{"compound": "a-InGaZnO4 (cooling rate 3 K/ps)", "system": "O atom (bonded to 3 Ga; 2.73 Å from the defect) at an O vacancy (charge +2; the missing O was bonded to 1 In, 1 Ga and 1 Zn; nearest metals Ga at 2.2 Å, In at 2.3 Å, Zn at 2.3 Å, Zn at 2.7 Å and Zn at 3.2 Å)", "method": "DFT-r2SCAN", "remark": "such values missed their lab check; a learned potential made the glass", "¹⁷O quadrupole coupling constant (C_Q) [MHz]": 5.17, "electric-field-gradient (EFG) asymmetry η": 0.33}